Calculated properties

At the HSE06 ΔSCF on r2SCAN geometries level, an O atom (of a hydroxyl; neighbours In at 2.21 Å (which has 5 O), In at 2.30 Å (5 O), In at 2.37 Å (6 O); H at 0.988 Å; 0.99 Å from the defect) at interstitial H (charge -1; as a hydroxyl; nearest metals In at 2.3 Å, In at 2.6 Å, In at 2.7 Å, In at 2.9 Å and In at 3.0 Å) in amorphous In2O3 (a-In2O3) (remark: a learned potential made the glass; metals trap two of the electrons, and in HSE06 such forms are almost never as stable as charge +1; includes a lasting rearrangement of the glass; without the cell's charged background, about 0.2 eV higher per unit of positive charge) shows a ΔE_B(O 1s) with respect to the pristine-film O average of 1.25 eV.
At the PBE0-D3(BJ)//ωB97X-D3(BJ) level, the reactant complex of the gas-phase ligand exchange InCl3 + BBr3 → InBrCl2 + BBr2Cl (singlet) (remark: not checked against measurements) shows a ΔH_298 with respect to the isolated reactants of -32.0 kJ/mol.
According to hybrid DFT (HSE06), a Si dangling bond (backed by three Si, a centre of the Pb family) with B in place of the Si near the interface of SiO2/Si0.75Ge0.25(110) strained to Si (within Si0.75Ge0.25, 0.8 Å from interface no. 2) (remark: one site in one model; shallow levels aren't counted) has a stable charge from the valence band maximum to the conduction band minimum of Si0.75Ge0.25 of 0.00 e.
At the DFT (r2SCAN) level, an O atom (bonded to 3 In and 1 Zn; 2.83 Å from the defect) at interstitial H (charge -1; as H on metal; nearest metals Zn at 1.8 Å, In at 2.0 Å, In at 3.3 Å, In at 3.3 Å and In at 3.4 Å) in non-crystalline In-Zn oxide of metal composition In:Zn = 5:1 (remark: not checked against measurements; a learned potential made the glass; usually not the lowest form at this charge; without the cell's charged background, about 0.2 eV higher per unit of positive charge; with the core hole its sign may differ) shows a ΔE_B(O 1s, initial state) with respect to the pristine-film O average of -0.13 eV and an initial-state contribution to the O 1s binding energy shift, referenced to the same atom with no defect present of -0.32 eV.
According to r2SCAN+rVV10, a bilayer of ZrSSe (S-Zr-Se from the bottom) on SnS2 with its upper layer shifted 5/12 of the cell's long diagonal from AbC CbA stacking (sites lettered from the bottom, anions in capitals, strained to a common lattice, AbC AcB is at 1/3) (remark: not checked against measurements) has an E_tot − E_tot(AbC AcB stacking) of 5.57 meV per unit cell, a perpendicular distance between facing atomic planes of neighbouring layers of 3.144 angstrom and a ΔV (top vacuum − bottom vacuum) of -32.7 mV.
At the PBEsol on HSE06 geometries level, Mn_i in zinc blende SiGe (an ordered alloy, charge +2, spin 5/2, about Td symmetry, nucleus: Ge with 4 Si at 2.40 Å, 4.91 Å from the atom with the most spin, mean of 4 alike) shows a site spin magnetisation (Voronoi-cell integration) of 0.025 electrons.
According to DFT (r2SCAN), wurtzite Al0.75Sc0.25N doped with O (6.25% of anion sites), charge-compensated by cation vacancies (2.08% of cation sites) (+2% biaxially strained (0001) film, disorder represented by a single Al35Sc12N45O3 SQS, concerted polarization flip through the flat-layered hexagonal structure) (remark: not checked against measurements) has a ferroelectric switching energy barrier of 171.8 meV per formula unit and an energy of the switched state referenced to the as-built state, dopants staying on the same sites of 9.7 meV per formula unit.
According to harmonic transition-state theory on optB88-vdW//rev-vdW-DF2, the reaction MoH(NH3)Cp2* → Mo(NH3)Cp2* + H* on Mo/N-terminated β-Mo2N(001) (remark: the same calculation in rev-vdW-DF2 missed its lab check on barriers; an adsorbate's ring lies on the surface, and has nearly left its metal) has a log10 of the forward rate constant in s⁻¹ at 200 °C of 11.5, a log10 of the forward rate constant in s⁻¹ at 300 °C of 11.9, a log10 of the forward rate constant in s⁻¹ at 400 °C of 12.1 and a log10 of the reverse rate constant in s⁻¹ at 300 °C, per site at unit coverages of 11.1.
According to r2SCAN on r2SCAN+rVV10 geometries, the reaction Mg-O + HF → Mg-F + H-O of one molecule with one Mg-O bond in non-crystalline MgAl2O4 (site: one bond selected for low TS energy, length: 1.96 Å, attacked Mg neighbours: 5 O, leaving O neighbours: 2 Al + 1 Mg, angles to the bond at O: 109°, 133°) (remark: barely checked against measurements; a learned potential made the glass; other bonds change too; probably about 0.2 eV too low, to judge by coupled cluster on molecules; the search is unsure in glasses with a metal; the attacked bond doesn't fully break) has an energy of the activated complex relative to the free gas and the bare glass of -0.17 eV.
According to LDA on r2SCAN+rVV10 geometries, an orthorhombic (Pca2_1) Hf0.5Zr0.5O2(001) ferroelectric capacitor with Mo(110) electrodes at zero bias (monodomain layer 8 cation planes thick, ordered cation sublattice, -2% strain along both in-plane axes, abrupt junctions, bcc Mo strained to be commensurate with the layer, P taken as the difference from cubic fluorite) (remark: the same calculation in r2SCAN+rVV10 missed its lab check; includes any change in the interface's bonding) has a ΔΦ_B for electrons (P away from electrode − P toward electrode) of -0.24 eV.
According to LAK on r2SCAN geometries, a Ga atom (bonded to 4 O; 2.82 Å from the defect) at an O vacancy holding two H (charge 0; as two H on metals; the missing O was bonded to 2 Ga and 1 Zn; nearest metals Ga at 1.8 Å, Ga at 2.4 Å, Zn at 2.6 Å, Ga at 3.0 Å and Ga at 3.6 Å) in amorphous In-Ga-Zn-O (In:Ga:Zn = 1:4:1) (remark: such values missed their lab check; a learned potential made the glass; includes a lasting rearrangement of the glass) has a ⁷¹Ga NMR quadrupolar coupling parameter C_Q of -16.2 MHz.
According to DFT (r2SCAN), Cr-doped Σ3 (112)[1-10] symmetric tilt grain boundary in bcc Mo (site of lowest segregation energy, one solute atom per 0.73 nm²) has a d_min(Cr-Mo) at the Cr solute of 2.62 angstrom, a QTAIM charge of the Cr solute of 0.22 e, a magnetic moment of the Cr solute (Hirshfeld) of 0.69 Bohr magnetons and a Voronoi volume of the Cr solute of 15.3 Å³.